DFT results

We ran r2SCAN ΔSCF on a Ga atom (with a share of the trapped electrons; neighbours O at 1.85, 1.90 and 1.93 Å; nearest metal In at 2.91 Å; 3.12 Å from the defect) at an O vacancy holding one H (charge -1; as H on metal; the missing O was bonded to 2 In and 1 Ga; nearest metals In at 1.9 Å, In at 2.5 Å, Ga at 3.1 Å, Ga at 3.7 Å and Ga at 3.8 Å) in amorphous InGaZnO4 (remark: not checked against measurements; a learned potential made the glass; it may ionize in a larger cell; metals trap two of the electrons, and in HSE06 such forms are almost never as stable as charge +1; without the cell's charged background, about 0.2 eV higher per unit of positive charge) and found that its Ga 2p BE shift vs. mean Ga BE of the defect-free film is -1.05 eV.

When a Ga atom (neighbours O at 1.81, 1.83 and 1.86 Å; nearest metal Ga at 2.76 Å; 1.86 Å from the defect) at an O vacancy (charge +1; the missing O was bonded to 3 Ga; nearest metals Ga at 1.5 Å, Ga at 1.9 Å, Ga at 2.2 Å, Ga at 3.2 Å and Ga at 3.6 Å) in a-GaZnO (Ga:Zn = 5:1) is calculated with LAK on r2SCAN geometries (remark: a learned potential made the glass; this form is never the stable one in HSE06), the s-orbital spin population in the atom's PAW sphere is 0.049 electrons, the p contribution to the atom's net spin in its projector augmented-wave (PAW) sphere is 0.077 electrons and the d-projected spin population within the atomic PAW sphere is 0.016 electrons.

We ran rev-vdW-DF2//r2SCAN+rVV10 on the reaction AlMe3 → AlCH3* + CH3* + CH3* (in which further bonds part too; AlMe3 = trimethylaluminium) on Ru(0001) (clean surface) (1.01 nm² supercell) (remark: not checked against measurements; other bonds change too) and found that its ΔE_rxn (separated reactants → adsorbed products, surface annealed) is -2.96 eV.

When a Ta atom (bonded to 5 F, and to 2 Ru and Al of the surface) of intact adsorbed TaF5 on bare RuAl(110) (coverage 1.00 per nm²) is calculated with r2SCAN+rVV10, the distance from Ta to its nearest bonded F neighbour is 1.87 angstrom, the length of the longest tantalum–fluorine bond is 2.13 angstrom, the Ta(adsorbate)-Ru(surface) bond distance is 2.71 angstrom, the Ta(adsorbate)-Al(surface) bond distance is 3.16 angstrom and the height h above the top non-H atom of the adsorbate-free slab is 2.3 angstrom.

We ran PBEsol on rescaled r2SCAN geometries on a free-standing wire, 0.55 nm across and running along [110], of Au (#225) (4 atoms/cell, 300 K, I ∥ wire axis) (remark: not checked against measurements) and found that its ballistic conductance G with a rigid -0.2 eV shift of the Fermi level is 2.95 G₀, its ballistic conductance G with a rigid -0.1 eV shift of the Fermi level is 3.00 G₀, its ballistic conductance G with a rigid +0.1 eV shift of the Fermi level is 3.00 G₀ and its ballistic conductance G with a rigid +0.2 eV shift of the Fermi level is 3.03 G₀.

When the bimolecular gas-phase exchange MoO₂I₂ + SiH₂Cl₂ → MoO₂ClI + SiH₂ClI is calculated with r2SCAN-D4//ωB97X-D3(BJ) (remark: not checked against measurements), the activation enthalpy ΔH‡ at 298 K for the singlet pathway from isolated reactants is 107.3 kJ/mol.

When the gas-phase dissociation SiCpH3 → SiH3 + Cp is calculated with CCSD(T)//ωB97X-D3(BJ) (remark: not checked against measurements), the ΔE_diss(0 K) is 3.02 eV.

We ran r2SCAN meta-GGA on an O atom (bonded to 1 Ga and 3 Zn; 3.91 Å from the defect) at interstitial H (charge +1; as a hydroxyl; nearest metals Zn at 2.3 Å, Zn at 2.5 Å, Zn at 2.5 Å, In at 2.6 Å and Ga at 2.7 Å) in amorphous In-Ga-Zn oxide (In:Ga:Zn = 1:1:4) (remark: such values missed their lab check; a learned potential made the glass) and found that its electric quadrupole coupling constant C_Q of the O-17 nucleus is -2.83 MHz and its quadrupole asymmetry parameter η is 0.45.

When the splitting of surface-bound SiF into adsorbed fluorine and silicon atoms on Mo(111) is calculated with optB88-vdW//rev-vdW-DF2 (remark: the same calculation in rev-vdW-DF2 missed its lab check), the energy barrier for the surface reaction from the adsorbed initial state is 0.12 eV.

When a free-standing wire, 1.32 nm across and running along [010], of TiSi₂ (#70) (a shortest and c longest, Ti₂₇Si₅₄ per period, 81 atoms in total, 300 K, current parallel to the wire) is calculated with PBEsol on rescaled r2SCAN geometries (remark: not checked against measurements; partly reconstructed from the ideal cut; the k-mesh may miscount a channel), the ballistic conductance G with a rigid -0.2 eV shift of the Fermi level is 4.11 G₀, the ballistic conductance G with a rigid -0.1 eV shift of the Fermi level is 3.91 G₀, the ballistic conductance G with a rigid +0.1 eV shift of the Fermi level is 5.65 G₀ and the ballistic conductance G with a rigid +0.2 eV shift of the Fermi level is 5.37 G₀.

When an unsupported (1̄11) nanosheet comprising 5 cationic layers of m-HfO₂ (P21/c) (44 Å² surface cell, 6 H₂O added to each of the top and bottom faces) is calculated with PBEsol on r2SCAN+rVV10 geometries (remark: the same calculation in r2SCAN+rVV10 missed its lab check), the surface energy (mean of both faces, relative to the crystal and free H2O at 0 K) is -1.08 J/m^2 and the ΔE per adsorbed H₂O with respect to the clean film (negative when adsorption is favored) is -1.023 eV.

We ran transition-state theory on r2SCAN+rVV10 on the reaction aniline → NHPh* + H* (by N-H scission, opening one of the surface's Si-N bonds) on amorphous Si₃N₄ surface with 4.3 NH₂ nm⁻² and 4.3 NH nm⁻² (cell footprint 1.16 nm², gas pressure set to 10 Pa) (remark: this method missed its lab check on sticking probabilities; its edge-sharing tetrahedra may be unusually reactive; one patch of a glass that a learned potential made; the adsorbed and transition states count from slightly different forms of the surface; the product can fall back, so it assumes a further step that takes 1 s; the slab has a lower form) and found that its log10 of the net rate per site in s⁻¹ at 150 °C, ignoring competing reactions is -9.0, its log10 of the net rate per site in s⁻¹ at 250 °C, ignoring competing reactions is -7.9, its log10 of the net rate per site in s⁻¹ at 350 °C, ignoring competing reactions is -8.6 and its log10 of the net rate per site in s⁻¹ at 450 °C, ignoring competing reactions is -9.2.

When V_O in amorphous In-Ga-Zn-O (In:Ga:Zn = 2:1:1 at. ratio) (mean over 6 sampled sites with 3 In + 1 Zn around O, Fermi level at the conduction band bottom, relative to ½O₂) is calculated with HSE06 hybrid DFT (remark: a learned potential made the glass; not checked against measurements; some of its traps are shallow in r2SCAN, and may ionise in a larger cell), the formation energy in charge state 0 is 3.40 eV.

We ran RPBE ΔSCF on r2SCAN+rVV10 geometries on a surface Co atom (bonded to 7 Si, and to O of the adsorbate; 0.7 Å below the adsorbate-free surface's top heavy atom) beside intact adsorbed HCHO on adsorbate-free CoSi₂(111) cut to expose an intact Si-Co-Si sandwich layer (adsorbate coverage of 0.91 per nm²) (remark: its lab check passed, but had no case like this; its calibration, in a metal, may not carry over) and found that its E_B(Co 2p3/2) (E_F = 0, calibrated to one experimental line) is 778.21 eV.

When a Cl atom (in ClHSi; bonded to Si) of the adsorbed product of the step O-H* + O-SiHCl2* → (O)2SiHCl* + HCl (earlier: SiHCl3 binds at O-H and loses Cl as HCl) on amorphous SiO2 with 4.1 OH per nm² (coverage 0.69 per nm²) is calculated with r2SCAN ΔSCF on r2SCAN+rVV10 geometries (remark: not checked against measurements; one small patch, and a learned potential made the glass; the surface is metastable, as it has a lower form; the product may have lower forms), the E_B(Cl 2p3/2) − E_B(Cl 2p3/2, Cl bonded to Si in SiHCl₃ gas) is -0.63 eV, the Cl 2p3/2 XPS shift due to initial-state effects, relative to Si-bound Cl in SiHCl₃ vapor is -0.11 eV and the electronic relaxation part of the chlorine 2p3/2 XPS shift, referenced to Cl attached to Si in SiHCl₃ vapour is -0.52 eV.

We ran DLPNO-CCSD(T)/CBS//B3LYP-D4 plus ωB97M-V/SMD solvation on Si–Si bond oxidation in SiH₂(OH)-Si(OH)₃ (Si cluster model) by aqueous HO₂⁻ (extra explicit H2O: 3, etchant: 1 mol/L, path: alternative to lowest found, mechanism: multistep oxidation) (remark: this method missed its lab check) and found that its overall free-energy barrier ΔG‡ (25 °C, largest climb from the reactants or any earlier minimum) is 34.5 kJ/mol.

We ran r2SCAN + T-matrix and Boltzmann transport on F on P's site in zinc-blende InP (F-43m) (neutral, F relaxed off the site, like an interstitial beside a vacancy, 1e20 defects/cm³) (remark: this method missed its lab check; rough, as an atom is too loosely held to be harmonic) and found that its average phonon-defect scattering rate at 0.5 THz due to force-constant changes only is 0.39 ns⁻¹, its average phonon-defect scattering rate at 1 THz due to force-constant changes only is 22 ns⁻¹, its average phonon-defect scattering rate at 1.5 THz due to force-constant changes only is 75 ns⁻¹, its average phonon-defect scattering rate at 2 THz due to force-constant changes only is 63 ns⁻¹ and its average phonon-defect scattering rate at 3 THz due to force-constant changes only is 100 ns⁻¹.

We ran scalar-relativistic r2SCAN on the S–Pb pair (neutral atoms, isolated) (for the lowest-energy unrestricted determinant found) and found that its net number of unpaired electrons at 1.3 Å is 0.00, its net number of unpaired electrons at 1.4 Å is 0.00, its net number of unpaired electrons at 1.5 Å is 0.00, its net number of unpaired electrons at 1.6 Å is 0.00, its net number of unpaired electrons at 1.8 Å is 0.00 and its net number of unpaired electrons at 2 Å is 0.00.

When an isolated pair of neutral V and Pd atoms (lowest electronic state found, relative to the separate atoms) is calculated with scalar-relativistic PBE0 (remark: not checked against measurements), the pair interaction energy at an interatomic distance of 0.6 Å is 986.5 eV, the pair interaction energy at an interatomic distance of 0.7 Å is 544.8 eV, the pair interaction energy at an interatomic distance of 0.8 Å is 311.3 eV, the pair interaction energy at an interatomic distance of 0.9 Å is 185.0 eV, the pair interaction energy at an interatomic distance of 1 Å is 112.8 eV and the pair interaction energy at an interatomic distance of 1.1 Å is 68.90 eV.

When the (1̄11) surface of monoclinic ZrO₂, bare at first, then loaded with 3.0 HCl per nm² (1.33 nm² surface cell) is calculated with r2SCAN+rVV10 (remark: from a provisional projection), the mean ICOHP in the starting surface of the oxygen–zirconium back bonds that remain intact, surface O subsequently bonded to 1 added H is -5.80 eV and the final-state average ICOHP of the unbroken back bonds to Zr of surface O atoms having 1 added H neighbours is -3.56 eV.

When a free-standing wire, 0.61 nm across and running along [111], of W (#229) (5 atoms/cell, 300 K, I ∥ wire axis) is calculated with PBEsol + non-self-consistent spin-orbit coupling on rescaled r2SCAN geometries (remark: not checked against measurements), the Sharvin conductance is 5.97 G₀, the Sharvin conductance per unit area is 1.61 ×10¹⁵ S/m², the ratio of ballistic conductance per cross-sectional area to that of the bulk is 1.85 and the relative conductivity σ/σ_bulk (constant-τ approximation, same τ for both) is 1.03.

We ran r2SCAN meta-GGA on lutetium-doped R3m InGaZnO₄ with a dopant concentration of 3.1×10²¹ cm⁻³ (25% of the indium sites) (Ga and Zn ordered into distinct layers, neutral dopants in a periodic supercell, r2SCAN lattice constants of the pristine crystal) (remark: not checked against measurements) and found that its mean normal strain (ε_xx + ε_yy + ε_zz)/3 on freeing the cell is 0.142 %, its c-axis lattice strain upon cell relaxation is -0.332 %, its basal-plane strain upon cell relaxation is 0.379 %, its linear lattice strain per unit dopant concentration is 0.46 Å^3 and its computed ΔE_g from dopant-induced strain only is -0.004 eV.

We ran r2SCAN meta-GGA on monoclinic (P21/c) ZrO2 with N on 1.56% of the anion sites and F on 1.56% of the anion sites (Zr₃₂O₆₂NF supercell, zero stress) and found that its mean static k value at fixed strain is 19.9, its smallest eigenvalue of the static ε_r tensor at zero strain change is 16.6, its ε_2^S (static, ε_1^S ≤ ε_2^S ≤ ε_3^S, principal values) is 20.9 and its highest principal static relative permittivity at constant strain is 22.3.

We ran r2SCAN-D4/SMD//B3LYP-D4 on the aqueous cleavage of the Si-N bond of SiH(OH)2-NHSiH3 (a cluster model of silicon nitride) by F⁻ (3 further explicit waters, etchant at 1 mol/L, associative path) (remark: this method missed its lab check; ωB97M-V's Si-N barriers are far below those from measured etch rates) and found that its overall free-energy barrier ΔG‡ (25 °C, largest climb from the reactants or any earlier minimum) is 46.7 kJ/mol and its log10 of the Eyring rate constant per bond (s⁻¹) at 25 °C and 1 M etchant is 4.6.